First-principles data

aqueous cleavage of the Si-O bond of Si(OH)3-OB(OH)3⁻ (a cluster model of borosilicate glass) by two HF, reactants plus 3 explicit H2O, preformed etchant complex conc. 1 M, associative mechanism / ωB97M-V/SMD//B3LYP-D4 (remark: this method missed its lab check) / Gibbs energy ΔG of the post-reactive complex relative to the reactants at infinite separation (25 °C) -19.7 kJ/mol
the aqueous cleavage of the Si-Si bond of Si(SiH3)(OH)2-SiH3 (a cluster model of silicon) by F⁻, 2 further explicit waters, etchant at 1 mol/L, associative path / PBE0-D3(BJ)/SMD//B3LYP-D4 (remark: this method missed its lab check) / Gibbs energy ΔG of the post-reactive complex relative to the reactants at infinite separation (25 °C) -73.2 kJ/mol
Zn-S bond oxidation in an aqueous medium with Br2 as the oxidizing agent (ZnS represented by a Zn(OH)(H2O)2-SH cluster), 1 M etchant, +3 explicit H2O, multi-step oxidation / PBE0-D3(BJ)/SMD//B3LYP-D4 (remark: this method missed its lab check; includes the metal's uptake of water; the metal may hold too few waters) / Gibbs energy ΔG of the post-reactive complex relative to the reactants at infinite separation (25 °C) -127.8 kJ/mol
the aqueous cleavage of the Si-O bond of Si(OH)2F-OSiH3 (a cluster model of SiO2) by H3PO4, 6 further explicit waters, etchant at 1 mol/L, associative path / ωB97M-V/SMD//B3LYP-D4 (remark: this method missed its lab check) / Gibbs energy ΔG of the post-reactive complex relative to the reactants at infinite separation (25 °C) 34.1 kJ/mol
wet-etch step in which HF in water breaks the Mo-O bond of the MoO3 cluster model MoO2(OH)-OMoO2OH, 1 M etchant, 6 more waters treated explicitly, bond from the metal to the incoming group forms first / LC-ωPBE-D3(BJ)/SMD//B3LYP-D4 (remark: this method missed its lab check; includes the metal's uptake of water; the metal may hold too few waters; forms with a further bridge, which can be much lower, were left out) / Gibbs energy ΔG of the post-reactive complex relative to the reactants at infinite separation (25 °C) 6.0 kJ/mol
HF-aided breaking of the Si-F bond of Si(OH)2F-F by H2O under aqueous conditions, 3 extra explicit H2O, [etchant] = 1 M, associative pathway / ωB97M-V/C-PCM//B3LYP-D4 (remark: this method missed its lab check) / Gibbs energy ΔG of the post-reactive complex relative to the reactants at infinite separation (25 °C) 37.1 kJ/mol
combined attack of H3PO4(aq) and H3O⁺(aq) that cleaves the Si–N bond in silicon nitride modeled as the cluster Si(NHSiH3)2(NH2)-NHSiH3, reactants plus 3 explicit H2O, preformed etchant complex conc. 1 M, associative mechanism / ωB97M-V/SMD//B3LYP-D4 (remark: this method missed its lab check) / Gibbs energy ΔG of the post-reactive complex relative to the reactants at infinite separation (25 °C) -75.5 kJ/mol
cleavage of the Si–Si bond in the Si cluster model Si(OH)3-SiH2SiH3 by HF in water, 3 extra explicit H2O, [etchant] = 1 M, associative pathway / r²SCAN-D4/SMD//B3LYP-D4 (remark: this method missed its lab check) / Gibbs energy ΔG of the post-reactive complex relative to the reactants at infinite separation (25 °C) -102.9 kJ/mol
F⁻-induced Si–Si bond scission in the silicon model cluster Si(OH)3–SiH2SiH3 in water, 3 extra explicit H2O, [etchant] = 1 M, associative pathway / ωB97M-V/SMD//B3LYP-D4 (remark: this method missed its lab check) / Gibbs energy ΔG of the post-reactive complex relative to the reactants at infinite separation (25 °C) -83.6 kJ/mol
cleavage of the Si–Ge bond by aqueous F⁻ in the Si(GeH3)(OH)2-GeH3 cluster model of SiGe, 4 extra explicit H2O, [etchant] = 1 M, associative pathway / ωB97M-V/SMD//B3LYP-D4 (remark: this method missed its lab check) / Gibbs energy ΔG of the post-reactive complex relative to the reactants at infinite separation (25 °C) -72.5 kJ/mol
Si–C bond cleavage in the SiC or SiCO cluster model SiF3-CH2CH2SiH3 by HF2⁻ in aqueous solution, 3 extra explicit H2O, [etchant] = 1 M, associative pathway / ωB97M-V/SMD//B3LYP-D4 (remark: this method missed its lab check) / Gibbs energy ΔG of the post-reactive complex relative to the reactants at infinite separation (25 °C) -99.6 kJ/mol
the aqueous cleavage of the B-N bond of B(NH2)(OH)-NHB(NH2)2 (a cluster model of boron nitride) by water (helped by H3PO4), 3 further explicit waters, etchant at 1 mol/L, associative path / ωB97M-V/C-PCM//B3LYP-D4 (remark: this method missed its lab check) / Gibbs energy ΔG of the post-reactive complex relative to the reactants at infinite separation (25 °C) -45.4 kJ/mol
the aqueous cleavage of the Si-O bond of Si(OH)3-OH by water (helped by F⁻), 3 further explicit waters, etchant at 1 mol/L, associative path / LC-ωPBE-D3(BJ)/SMD//B3LYP-D4 (remark: this method missed its lab check) / Gibbs energy ΔG of the post-reactive complex relative to the reactants at infinite separation (25 °C) 10.0 kJ/mol
wet-etch step in which H3PO4 in water breaks the Si-O bond of the SiO2 cluster model SiF3-OSi(OH)3, 1 further explicit water, etchant at 1 mol/L, associative path / LC-ωPBE-D3(BJ)/SMD//B3LYP-D4 (remark: this method missed its lab check) / Gibbs energy ΔG of the post-reactive complex relative to the reactants at infinite separation (25 °C) 25.3 kJ/mol
Si–Ge bond cleavage in Si(OH)3-GeH3 (SiGe cluster model) by OH⁻ and N(CH3)4⁺ in aqueous solution, reactants plus 3 explicit H2O, preformed etchant complex conc. 1 M, associative mechanism / LC-ωPBE-D3(BJ)/SMD//B3LYP-D4 (remark: this method missed its lab check) / Gibbs energy ΔG of the post-reactive complex relative to the reactants at infinite separation (25 °C) -105.9 kJ/mol
aqueous hydrolysis of the Si–P bond in the Si(OH)3–PH2 cluster model of P-doped Si, associative pathway in pure water, 3 extra explicit H2O / ωB97M-V/C-PCM//B3LYP-D4 (remark: this method missed its lab check) / Gibbs energy ΔG of the post-reactive complex relative to the reactants at infinite separation (25 °C) -76.3 kJ/mol
reaction of H3O⁺(aq) with the SiCN model cluster SiF3-NHCH3 that hydrolyzes the Si–N bond, 3 extra explicit H2O, [etchant] = 1 M, associative pathway / ωB97M-V/C-PCM//B3LYP-D4 (remark: this method missed its lab check; probably too high, as the hydronium must stay beside the bond) / Gibbs energy ΔG of the post-reactive complex relative to the reactants at infinite separation (25 °C) -67.2 kJ/mol
breaking of the germanium–silicon bond of GeH(OH)2-SiH3, a cluster mimicking SiGe, by the F⁻ anion with the NH4⁺ cation in water, reactants plus 3 explicit H2O, preformed etchant complex conc. 1 M, associative mechanism / r²SCAN-D4/SMD//B3LYP-D4 (remark: this method missed its lab check) / Gibbs energy ΔG of the post-reactive complex relative to the reactants at infinite separation (25 °C) 14.6 kJ/mol
Si-N bond-breaking reaction in wet etching of silicon nitride by aqueous F⁻ (cluster model SiF3-N(SiH3)2), 2 extra explicit H2O, [etchant] = 1 M, associative pathway / LC-ωPBE-D3(BJ)/SMD//B3LYP-D4 (remark: this method missed its lab check) / Gibbs energy ΔG of the post-reactive complex relative to the reactants at infinite separation (25 °C) -63.6 kJ/mol
wet-etch step in which aqueous OH⁻ breaks the Si-H bond of SiGe (modeled as the cluster SiH(GeH3)(OH)-H), 3 extra explicit H2O, [etchant] = 1 M, associative pathway / ωB97M-V/SMD//B3LYP-D4 (remark: this method missed its lab check) / Gibbs energy ΔG of the post-reactive complex relative to the reactants at infinite separation (25 °C) -87.6 kJ/mol
splitting of Si(OH)2F-OH at its Si-O bond by H2F3⁻ dissolved in water, 3 extra explicit H2O, [etchant] = 1 M, associative pathway / LC-ωPBE-D3(BJ)/SMD//B3LYP-D4 (remark: this method missed its lab check) / Gibbs energy ΔG of the post-reactive complex relative to the reactants at infinite separation (25 °C) -10.7 kJ/mol
cleavage of the Si–Ge bond by aqueous F⁻ in the Si(OH)3-Ge(SiH3)3 cluster model of SiGe, 3 extra explicit H2O, [etchant] = 1 M, associative pathway / ωB97M-V/C-PCM//B3LYP-D4 (remark: this method missed its lab check) / Gibbs energy ΔG of the post-reactive complex relative to the reactants at infinite separation (25 °C) -50.5 kJ/mol
the aqueous cleavage of the Zn-O bond of Zn(OH)(H2O)2-OIn(OH)2(H2O) (a cluster model of an oxide of In, Ga, Zn or Sn, such as IGZO or ITO) by H2O2 (keeping its O-O bond), 3 further explicit waters, etchant at 1 mol/L, a path on which the metal first binds the new group / PBE0-D3(BJ)/SMD//B3LYP-D4 (remark: this method missed its lab check; includes the metal's uptake of water; the metal may hold too few waters; forms with a further bridge, which can be much lower, were left out) / Gibbs energy ΔG of the post-reactive complex relative to the reactants at infinite separation (25 °C) 7.6 kJ/mol
reaction of H3O⁺(aq) with the SiO2 model cluster Si(OH)F2-OSiH3 that hydrolyzes the Si–O bond, 4 extra explicit H2O, [etchant] = 1 M, associative pathway / ωB97M-V/C-PCM//B3LYP-D4 (remark: this method missed its lab check; probably too high, as the hydronium must stay beside the bond) / Gibbs energy ΔG of the post-reactive complex relative to the reactants at infinite separation (25 °C) 52.0 kJ/mol
the aqueous oxidation of the Ge-Si bond of GeH(OH)2-SiH3 (a cluster model of SiGe) by H2SO5, 3 further explicit waters, etchant at 1 mol/L, its parts already together, multistep oxidation / ωB97M-V/C-PCM//B3LYP-D4 (remark: this method missed its lab check) / Gibbs energy ΔG of the post-reactive complex relative to the reactants at infinite separation (25 °C) -453.4 kJ/mol
the aqueous cleavage of the Si-Ge bond of Si(OH)2-Ge on an edge of a ten-atom cage cut from silicon and capped with H, as on a (100) face, with Si elsewhere (a cluster model of SiGe) by F⁻, 3 further explicit waters, etchant at 1 mol/L, associative path / ωB97M-V/C-PCM//B3LYP-D4 (remark: this method missed its lab check) / Gibbs energy ΔG of the post-reactive complex relative to the reactants at infinite separation (25 °C) -47.5 kJ/mol
Ge–O bond cleavage in Ge(OGeH3)(OH)2-OGeH3 (a cluster model of GeO2) by H2O2 in aqueous solution with the reagent's O–O bond left intact, 3 extra explicit H2O, [etchant] = 1 M, associative pathway / r²SCAN-D4/SMD//B3LYP-D4 (remark: this method missed its lab check) / Gibbs energy ΔG of the post-reactive complex relative to the reactants at infinite separation (25 °C) 22.0 kJ/mol
Si-N bond-breaking reaction in wet etching of silicon nitride by aqueous F⁻ (cluster model Si(OH)3-NHSiH3), 2 extra explicit H2O, [etchant] = 1 M, associative pathway / LC-ωPBE-D3(BJ)/SMD//B3LYP-D4 (remark: this method missed its lab check) / Gibbs energy ΔG of the post-reactive complex relative to the reactants at infinite separation (25 °C) -4.3 kJ/mol
aqueous-phase Hf–O bond scission in the cluster model Hf(OH)3–OZr(OH)3 of doped or mixed HfO2, etchant HF2⁻, 1 M etchant, 3 more waters treated explicitly, bond from the metal to the incoming group forms first / ωB97M-V/SMD//B3LYP-D4 (remark: this method missed its lab check; includes the metal's uptake of water; the metal may hold too few waters; forms with a further bridge, which can be much lower, were left out) / Gibbs energy ΔG of the post-reactive complex relative to the reactants at infinite separation (25 °C) -155.7 kJ/mol
the aqueous cleavage of the Ge-Ge bond of Ge(GeH3)3-GeH3 (a cluster model of germanium) by water (helped by H3PO4), 3 further explicit waters, etchant at 1 mol/L, direct path with no adduct / LC-ωPBE-D3(BJ)/SMD//B3LYP-D4 (remark: this method missed its lab check; a structure keeps a stray imaginary mode) / Gibbs energy ΔG of the post-reactive complex relative to the reactants at infinite separation (25 °C) 58.0 kJ/mol
the aqueous cleavage of the Si-N bond of Si(NH2)2(OH)-NHSiH3 (a cluster model of silicon nitride) by HF, 1 further explicit water, etchant at 1 mol/L, associative path / PBE0-D3(BJ)/SMD//B3LYP-D4 (remark: this method missed its lab check) / Gibbs energy ΔG of the post-reactive complex relative to the reactants at infinite separation (25 °C) -72.1 kJ/mol
reaction of the NH2O⁻ anion with SiH(OH)2–GeH3 (model compound for SiGe) that cleaves the Si–Ge linkage in water, 3 extra explicit H2O, [etchant] = 1 M, associative pathway / r²SCAN-D4/SMD//B3LYP-D4 (remark: this method missed its lab check) / Gibbs energy ΔG of the post-reactive complex relative to the reactants at infinite separation (25 °C) -105.4 kJ/mol